First-principles data

monoclinic LaCN2Br (space group P21/m, no. 11), at 600 kelvin / r²SCAN / lattice thermal conductivity κL 1.9 W/m-K / isotopically pure κph 1.9 W/m-K / lattice thermal conductivity including grain-boundary scattering (100 nm grains) 1.7 W/m-K / lattice thermal diffusivity 0.91 mm²/s / volumetric heat capacity at constant volume 2.12 MJ/(m³ K) / heat-capacity-weighted anharmonic linewidth (% of frequency) 4.8
hexagonal Ca2NI (space group P63/mmc, no. 194), at 600 kelvin / r²SCAN / lattice thermal conductivity κL 2.0 W/m-K / isotopically pure κph 2.0 W/m-K / lattice thermal conductivity including grain-boundary scattering (100 nm grains) 1.7 W/m-K / lattice thermal diffusivity 1.1 mm²/s / volumetric heat capacity at constant volume 1.78 MJ/(m³ K) / heat-capacity-weighted anharmonic linewidth (% of frequency) 7.8
SnInCuS4 thiospinel (space group Imma, no. 74), at 300 kelvin / r²SCAN / lattice thermal conductivity κL 3.9 W/m-K / isotopically pure κph 4.0 W/m-K / lattice thermal conductivity including grain-boundary scattering (100 nm grains) 2.2 W/m-K / lattice thermal diffusivity 2.1 mm²/s / volumetric heat capacity at constant volume 1.83 MJ/(m³ K) / heat-capacity-weighted anharmonic linewidth (% of frequency) 2.7
VO(SeO3) (space group P21/c), at 300 K / r²SCAN+U / phononic part of the thermal conductivity for heat flow along the crystallographic a axis 2.0 W/m-K / phonon thermal conductivity along b 4.0 W/m-K / phonon thermal conductivity parallel to c 4.9 W/m-K
monoclinic PdFe2O5 (space group C2/c, no. 15), at 600 kelvin / r²SCAN+U / phononic part of the thermal conductivity for heat flow along the crystallographic a axis 4.6 W/m-K / phonon thermal conductivity along b 5.0 W/m-K / phonon thermal conductivity parallel to c 5.3 W/m-K
Fe2InSnO6 (space group P1), at 600 K / r²SCAN+U / lattice thermal conductivity κL 4.1 W/m-K / isotopically pure κph 4.1 W/m-K / lattice thermal conductivity including grain-boundary scattering (100 nm grains) 3.1 W/m-K / lattice thermal diffusivity 1.2 mm²/s / volumetric heat capacity at constant volume 3.37 MJ/(m³ K) / heat-capacity-weighted anharmonic linewidth (% of frequency) 4.6
orthorhombic GaLaBaO4 (space group P212121, no. 19), at 300 kelvin / r²SCAN / phononic part of the thermal conductivity for heat flow along the crystallographic a axis 2.0 W/m-K / phonon thermal conductivity along b 2.0 W/m-K / phonon thermal conductivity parallel to c 2.1 W/m-K
trigonal tungsten sulfoselenide (space group P-3m1, no. 164), at 600 kelvin / r²SCAN+rVV10 / phononic part of the thermal conductivity for heat flow along the crystallographic a axis 52 W/m-K / phonon thermal conductivity along b 52 W/m-K / phonon thermal conductivity parallel to c 0.57 W/m-K
tetragonal Ga4BaSb2O12 (space group I4/m, no. 87), at 600 kelvin / r²SCAN / phononic part of the thermal conductivity for heat flow along the crystallographic a axis 2.6 W/m-K / phonon thermal conductivity along b 2.6 W/m-K / phonon thermal conductivity parallel to c 3.9 W/m-K
monoclinic IrCuSr3O6 (space group C2/c, no. 15), at 300 kelvin / r²SCAN / lattice thermal conductivity κL 4.7 W/m-K / isotopically pure κph 4.7 W/m-K / lattice thermal conductivity including grain-boundary scattering (100 nm grains) 3.4 W/m-K / lattice thermal diffusivity 1.9 mm²/s / volumetric heat capacity at constant volume 2.50 MJ/(m³ K) / heat-capacity-weighted anharmonic linewidth (% of frequency) 1.9
trigonal CoYTeO6 (space group P-31c, no. 163), at 600 kelvin / r²SCAN+U / phononic part of the thermal conductivity for heat flow along the crystallographic a axis 7.7 W/m-K / phonon thermal conductivity along b 7.7 W/m-K / phonon thermal conductivity parallel to c 5.2 W/m-K
triclinic GaNi2SeS2 (space group P1, no. 1), at 600 kelvin / r²SCAN / lattice thermal conductivity κL 1.7 W/m-K / isotopically pure κph 1.7 W/m-K / lattice thermal conductivity including grain-boundary scattering (100 nm grains) 1.4 W/m-K / lattice thermal diffusivity 0.79 mm²/s / volumetric heat capacity at constant volume 2.16 MJ/(m³ K) / heat-capacity-weighted anharmonic linewidth (% of frequency) 3.6
monoclinic In2Se2S (space group C2/m, no. 12), at 600 kelvin / r²SCAN+rVV10 / lattice thermal conductivity κL 1.2 W/m-K / isotopically pure κph 1.2 W/m-K / lattice thermal conductivity including grain-boundary scattering (100 nm grains) 0.98 W/m-K / lattice thermal diffusivity 0.78 mm²/s / volumetric heat capacity at constant volume 1.51 MJ/(m³ K) / heat-capacity-weighted anharmonic linewidth (% of frequency) 7.5
tetragonal MnNaSb (space group P4/nmm, no. 129), at 300 kelvin / r²SCAN / phononic part of the thermal conductivity for heat flow along the crystallographic a axis 4.1 W/m-K / phonon thermal conductivity along b 4.1 W/m-K / phonon thermal conductivity parallel to c 1.8 W/m-K
tetragonal Ca2Ba2P2O (space group I4/mmm, no. 139), at 600 kelvin / r²SCAN+rVV10 / lattice thermal conductivity κL 2.2 W/m-K / isotopically pure κph 2.2 W/m-K / lattice thermal conductivity including grain-boundary scattering (100 nm grains) 1.6 W/m-K / lattice thermal diffusivity 1.4 mm²/s / volumetric heat capacity at constant volume 1.60 MJ/(m³ K) / heat-capacity-weighted anharmonic linewidth (% of frequency) 4.9
Na6CeO5 (space group I4mm), at 300 K / r²SCAN / lattice thermal conductivity κL 2.3 W/m-K / isotopically pure κph 2.3 W/m-K / lattice thermal conductivity including grain-boundary scattering (100 nm grains) 2.0 W/m-K / lattice thermal diffusivity 0.91 mm²/s / volumetric heat capacity at constant volume 2.56 MJ/(m³ K) / heat-capacity-weighted anharmonic linewidth (% of frequency) 6.5
8H-silicon carbide, at 300 kelvin / r²SCAN / phononic part of the thermal conductivity for heat flow along the crystallographic a axis 400 W/m-K / phonon thermal conductivity along b 400 W/m-K / phonon thermal conductivity parallel to c 260 W/m-K; vs experimental value: SiC (6H, P63mc): thermal conductivity 4.9 W/(cm K) (in the basal plane, 298 K), thermal conductivity 273 W/(m K) (single crystal, along c, 300 K, semi-insulating)
orthorhombic ZnGd2BaO5 (space group Pnma, no. 62), at 300 kelvin / r²SCAN / phononic part of the thermal conductivity for heat flow along the crystallographic a axis 2.5 W/m-K / phonon thermal conductivity along b 3.5 W/m-K / phonon thermal conductivity parallel to c 2.8 W/m-K
hexagonal SnNaP (space group P63mc, no. 186), at 300 kelvin / r²SCAN+rVV10 / phononic part of the thermal conductivity for heat flow along the crystallographic a axis 5.2 W/m-K / phonon thermal conductivity along b 5.2 W/m-K / phonon thermal conductivity parallel to c 1.7 W/m-K
GdV(PO4)2 (space group C2), at 600 K / r²SCAN+U / phononic part of the thermal conductivity for heat flow along the crystallographic a axis 1.7 W/m-K / phonon thermal conductivity along b 2.3 W/m-K / phonon thermal conductivity parallel to c 1.9 W/m-K
Sr2CuO2Br (space group R-3m), at 300 K / r²SCAN / phononic part of the thermal conductivity for heat flow along the crystallographic a axis 5.5 W/m-K / phonon thermal conductivity along b 5.5 W/m-K / phonon thermal conductivity parallel to c 4.8 W/m-K
cubic Co21Mn2B6 (space group Fm-3m, no. 225), at 600 kelvin / r²SCAN (remark: metallic, and in good metals electrons carry most of the heat; the lattice part leaves out scattering by electrons, so may be too high) / lattice thermal conductivity κL 3.0 W/m-K / isotopically pure κph 3.0 W/m-K / lattice thermal conductivity including grain-boundary scattering (100 nm grains) 2.5 W/m-K / lattice thermal diffusivity 0.73 mm²/s / volumetric heat capacity at constant volume 4.08 MJ/(m³ K) / heat-capacity-weighted anharmonic linewidth (% of frequency) 2.8
orthorhombic strontium zinc oxide (space group Pnma, no. 62), at 600 kelvin / r²SCAN / phononic part of the thermal conductivity for heat flow along the crystallographic a axis 2.7 W/m-K / phonon thermal conductivity along b 3.2 W/m-K / phonon thermal conductivity parallel to c 2.1 W/m-K
ZnRh2O4 (space group Fd-3m), at 600 K / r²SCAN / lattice thermal conductivity κL 22 W/m-K / isotopically pure κph 22 W/m-K / lattice thermal conductivity including grain-boundary scattering (100 nm grains) 12 W/m-K / lattice thermal diffusivity 6.3 mm²/s / volumetric heat capacity at constant volume 3.46 MJ/(m³ K) / heat-capacity-weighted anharmonic linewidth (% of frequency) 0.89